## Mg3Pd3Ga2 [Cmcm], (001) slab, 6.5 Å film
HSE03 results
theoretical band-gap energy: 0.00 eV

## Cu4GaGe [C2/m], neutral antisite Ga on the Cu sublattice (GaCu) (next to 7 Cu, 4 Ga and 1 Ge), 24-atom cell, from the pure elements
HSE06 hybrid DFT results
remark: doubtful: it includes the strain energy of another functional's geometry
energy of formation: 0.55 eV

## K5CoSeO2 [P4/mmm], As dopant on a Se site (AsSe), 1 in 4
r2SCAN meta-GGA results
net magnetic moment of the simulation cell (spin only): 9 μ_B
largest local spin magnetic moment μ_spin: 1.907 μ_B

## Hf3Te2 [I4/mmm], K dopant on a Hf site (KHf) (13-fold site), 1 in 15
mBEEF results
remark: doubtful: it includes the strain energy of another functional's geometry
ΔE_sub: 2.53 eV

## Au3Ag2 [P4/m], neutral Ag vacancy defect (VAg), 30-atom cell
r2SCAN meta-GGA results
mean density of states in a window of roughly ±0.4 eV centred on EF: 0.253 states/eV per atom

## B5N3P2 [Imm2], neutral antisite B on the P sublattice (BP), 70-atom cell, from the pure elements
DFT-LDA results
remark: doubtful: it includes the strain energy of another functional's geometry
energy of formation: 1.06 eV

## Na5AuBr4 [C2/m]
PET-MAD-S 1.6 (machine-learned potential) results
isotropic shear modulus μ (Hill approximation): 11.85 GPa
Hill-averaged Young's modulus: 30.00 GPa
Γ-point frequency of the computational cell's topmost phonon branch: 176.6 cm^-1
Poisson's ratio (Hill): 0.266
longitudinal wave velocity of the polycrystalline aggregate: 3.055 km s⁻¹
aggregate shear-wave velocity VS: 1.725 km s⁻¹

## ZnIn2Se4 [P3m1], 2D sheet, 1 layer
rVV10 results
cleavage energy: 0.50 J/m²

## FePtCu2 [P4mm], (110) slab, 3.8 Å film
MACE-MPA-0 (machine-learned potential) results
specific surface energy: 1.66 J/m²

## GdLuO3 [Pnma], (001) slab, 5.6 Å film
r2SCAN meta-GGA results
largest local spin magnetic moment μ_spin: 6.756 μ_B

## GeBi4STe6 [P-3m1], Sn dopant on a Bi site (SnBi) (next to 6 Te), 1 in 12
vdW-DF-cx results
theoretical largest eigenvalue gap in the neighborhood of the Fermi level: 0.346 eV
theoretical E_gap (HOMO-LUMO): 0.000 eV

## ordered In0.5Al0.5N [Cm], B dopant on an Al site (BAl) (site 2 of 3), 1 in 8
HSE06 hybrid DFT results
theoretical largest eigenvalue gap in the neighborhood of the Fermi level: 2.304 eV
theoretical E_gap (HOMO-LUMO): 2.304 eV
experimental value: In0.5Al0.5N (alloy, wurtzite, P63mc): optical gap = 2.56 eV (film, sputtered on sapphire, degenerate n-type 10^20-10^21 cm-3, Burstein-Moss shifted)

## NaFeGe2O6 pyroxene, (110) slab, 13.1 Å film
GGA-PBEsol results
remark: not the ground state
valence band maximum below the vacuum level: 6.27 eV

## YVO3 [Pnma], Se substituting for O (5-fold site), 1 in 24
PBEsol+U results
net magnetic moment of the simulation cell (spin only): 16 μ_B
largest local spin magnetic moment μ_spin: 1.830 μ_B

## ordered HgAl0.5Ga1.5Se2Te2 [C2]
GGA-PBEsol results
me*: 0.12 mₑ

## Ag5Se [P-62m], (10-10) slab, 8.7 Å film
rMS-RPBEl results
work function: 4.02 eV